First-principles data

Cu₂CaSnSe₄ (copper calcium tin selenide) (I-42m); PBE; conduction-band effective mass 0.09 m_e
cubic PbTiO3 (Pm-3m); PBE (remark: doubtful); conduction-band effective mass 0.70 m_e
BaHfTi₂O₇ (barium hafnium titanium oxide) (Imma), P = 16 GPa; PBEsol; conduction-band effective mass 0.89 m_e
WMo₃S₈ (tungsten molybdenum sulfide) (Imm2); vdW-DF-cx (remark: doubtful); conduction-band effective mass 0.57 m_e
Ge₈SSe₇ (Cm), +0.8% biaxial strain parallel to (001); rev-vdW-DF2; conduction-band effective mass 0.24 m_e
Cu₂ZnHfSe₄ (copper zinc hafnium selenide) (I-42m); r²SCAN (remark: doubtful); conduction-band effective mass 0.57 m_e
zinc tungsten oxide (ZnWO₄) (P2/c); PBEsol; conduction-band effective mass 1.27 m_e
C₆Si₅Zr (P3m1); r²SCAN; conduction-band effective mass 0.82 m_e
YSc₂AlN₄ (yttrium scandium aluminum nitride) (I-4m2); PBEsol; conduction-band effective mass 0.21 m_e
SnSi₅ (tin silicide) (P2₁/m), -1% biaxial strain parallel to (001); r2SCAN+rVV10 (remark: doubtful: the gap is so narrow that the bands may be inverted); conduction-band effective mass 0.25 m_e
ScAlN₂ (scandium aluminum nitride) (C2/m), +1.6% biaxial strain parallel to (010); PBE; conduction-band effective mass 0.36 m_e
Ge₂HfO₈Si (Cmm2); LDA; conduction-band effective mass 0.36 m_e
ScGa2AlN4 (P3m1), +3.6% biaxial strain in the (0001) plane; r²SCAN; conduction-band effective mass 0.22 m_e
strontium tin oxide (SrSnO₃) (Imma); PBEsol; conduction-band effective mass 0.35 m_e
Hf₂ZrTiO₈ (hafnium zirconium titanium oxide) (P-42m), +2.4% (001) biaxial strain, out-of-plane dimension fixed; r²SCAN (remark: doubtful); conduction-band effective mass 2.89 m_e
TaVO5 (P2/m); LDA (remark: doubtful); conduction-band effective mass 0.78 m_e